Computed values

With r2SCAN shifted to the HSE06 gap + SOC, we obtain for Rb2LiIrH6 in P-3m1 a photon energy hν at the 1 per micron onset of direct absorption of 4.67 eV, a computed absorption onset energy minus bandgap of 0.22 eV, a photon energy hν at the 10 per micron onset of direct absorption of 5.83 eV, a direct absorption coefficient at 589 nm of 0.00 per μm and a limiting efficiency of a 0.5-micrometre-thick solar cell based on the direct absorption spectrum of 0.0 %.